Computed values

With PBE, we obtain for Sc2YN3 (space group C2/m) an average distance from the Y site to its 6 nearest neighbors of 2.368 Å.
Calculations on Sc7YN8 (space group C2/m) with PBE yield an average distance from the Y site to its 6 nearest neighbors of 2.357 Å.